Computed values

We ran r2SCAN+rVV10 with HSE06 band edges on tetragonal Pr2O2Te(103) with a tetragonal MoSi2(110) overlayer, lattice match 2 (remark: this method failed a lab check: a barrier's change between two metals on one substrate; 4f levels left out) and found that its electron barrier is 0.906 eV and its hole barrier is 1.34 eV.

We ran r2SCAN+rVV10 on rhombohedral TeO3(12-32) covered by hexagonal YSi2(10-10) (remark: this method failed a lab check: work of separation) and found that its work of separation is 3.98 J/m².

When monolayer BiOCl stacked on monolayer MoTe2 is calculated with HSE06 with r2SCAN's spin-orbit shift, the calculated lower sheet's gap is 1.37 eV and the calculated upper sheet's gap is 3.51 eV.

When trigonal SrMg2Sb2(0001)/rhombohedral Sb2TeSe2(0001) is calculated with r2SCAN+rVV10 with HSE06 band edges, the valence offset (film less substrate) is 0.896 eV and the conduction offset (film less substrate) is 1.69 eV.

When tetragonal Cu2ZnSnS4(001) covered by orthorhombic Gd3NbO7(010) is calculated with r2SCAN+rVV10, the work of separation is 0.961 J/m² and the shortest distance across is 1.67 Å.

We ran r2SCAN+rVV10 on cubic InP(110) covered by cubic Mg2GeO4(110) and found that its work of separation is 1.65 J/m², its shortest distance across is 2.14 Å and its interface dipole is 0.512 eV.

When P-31m CdAs2O6(10-10) on Fd-3m Ge(111) is calculated with r2SCAN+rVV10, the work of separation is 1.71 J/m², the shortest distance across is 1.76 Å and the interface dipole is 1.57 eV.

We ran DFT (r2SCAN) on ScFe6Ga6 (Immm) and found that its energy of formation is -0.28 eV per atom.

We ran r2SCAN+rVV10 with HSE06 band edges on cubic Li2Se(110)/cubic Y3Al5O12(110) and found that its valence offset (film less substrate) is 2.36 eV and its conduction offset (film less substrate) is -0.212 eV.

We ran r2SCAN+rVV10 on a Nb(110) coating on HfO2(210) (polar orthorhombic hafnia type) and found that its spacing is 1.49 Å.

We ran r2SCAN+rVV10 on P63/mmc Tb(10-10) on P63/m Si3N4(10-10) (remark: this method failed a lab check: work of separation) and found that its work of separation is 3.21 J/m².

When Sc on InP(110) is calculated with DFT (r2SCAN), the interface energy is -3.32 J/m².

We ran DFT (r2SCAN) on the Ag3Pt/a-SiO2 interface (remark: a learned potential made the glass) and found that its effective work function is 3.99 eV, its work function of the parted electrode is 4.22 eV and its unrelaxed work of separation is 0.189 J/m².

We ran DFT (r2SCAN) on Ba2HfTiO6 (P4mm, tetragonal) and found that its energy of formation is -3.55 eV per atom.

We ran r2SCAN+rVV10 on hexagonal YCu5(11-21) covered by tetragonal Sn(110) and found that its work of separation is 2.51 J/m², its shortest distance across is 2.62 Å and its contact potential is 0.602 eV.

When monolayer Mg(OH)2 stacked on monolayer Mo0.5W0.5S2 is calculated with HSE06 with r2SCAN's spin-orbit shift, the calculated lower sheet's gap is 2.05 eV and the calculated upper sheet's gap is 4.69 eV.

When tetragonal AlGaAs2(100) [zincblende (110)] covered by hexagonal PdTe(10-10), lattice match 3 is calculated with r2SCAN+rVV10, the shortest distance across is 2.47 Å and the interface dipole is 0.0738 eV.

We ran r2SCAN+rVV10 on Fm-3m HfC(100) on I4/mmm Nd2O2Te(103) (remark: this method failed a lab check: work of separation) and found that its work of separation is 1.15 J/m².

We ran r2SCAN+rVV10 on I41/amd Sn(100) on Pm-3m TaIr3(100) and found that its work of separation is 3.82 J/m², its shortest distance across is 2.66 Å and its contact potential is -0.943 eV.

We ran r2SCAN+rVV10 on tetragonal InGaSb2(100) [zincblende (110)] covered by cubic YIr2(110) and found that its shortest distance across is 2.52 Å and its interface dipole is -0.0938 eV.

When orthorhombic SrCaSn(001)/orthorhombic InOF(100) is calculated with r2SCAN+rVV10 with HSE06 band edges, the valence offset (film less substrate) is 3.71 eV and the conduction offset (film less substrate) is 1.18 eV.

We ran r2SCAN+rVV10 with HSE06 band edges on trigonal Ho2O2Se(0001)/rhombohedral AlF3(10-11) (remark: 4f levels left out) and found that its valence offset (film less substrate) is 5.79 eV and its conduction offset (film less substrate) is -1.99 eV.

We ran r2SCAN+rVV10 on tetragonal Ca4Sb2O(001) covered by orthorhombic Nb5B6(010) (remark: this method failed a lab check: work of separation) and found that its work of separation is 2.14 J/m².

When cubic SrO(100) covered by orthorhombic ZnSiN2(100), lattice match 2 is calculated with r2SCAN+rVV10, the work of separation is 1.64 J/m², the shortest distance across is 1.65 Å and the interface dipole is 2.82 eV.

We ran r2SCAN+rVV10 on Fm-3m Al(110) on Pnma LaFeO3(100) (remark: this method failed a lab check: work of separation) and found that its work of separation is 1.89 J/m².

We ran r2SCAN+rVV10 on rhombohedral Bi(0001) covered by cubic ScAl3(111) and found that its work of separation is 0.809 J/m², its shortest distance across is 2.92 Å and its contact potential is 0.213 eV.

When hexagonal SrAgP(10-14) covered by cubic NdSe(100), lattice match 2 is calculated with r2SCAN+rVV10 (remark: this method failed a lab check: work of separation), the work of separation is 0.926 J/m².

When Fd-3m LaNi2(110) on P3121 GeO2(10-11) is calculated with r2SCAN+rVV10 with HSE06 band edges (remark: this method failed a lab check: a barrier's change between two metals on one substrate), the electron barrier is 0.270 eV and the hole barrier is 5.16 eV.

When tetragonal BaSe3(100) covered by trigonal Ho2O2Se(0001), lattice match 2 is calculated with r2SCAN+rVV10, the work of separation is 0.343 J/m², the shortest distance across is 2.55 Å and the interface dipole is -0.154 eV.

We ran r2SCAN+rVV10 with HSE06 band edges on cubic CuI(100) with a cubic Rh(100) overlayer (remark: this method failed a lab check: a barrier's change between two metals on one substrate) and found that its electron barrier is 2.01 eV and its hole barrier is 0.547 eV.

We ran r2SCAN+rVV10 on Fm-3m Co2MnGa(110) on Fm-3m Au(110) and found that its work of separation is 3.11 J/m², its shortest distance across is 2.56 Å and its contact potential is -0.327 eV.

When cubic BaO(100)/tetragonal CuGaSe2(101) is calculated with r2SCAN+rVV10 with HSE06 band edges, the valence offset (film less substrate) is -0.175 eV and the conduction offset (film less substrate) is 1.69 eV.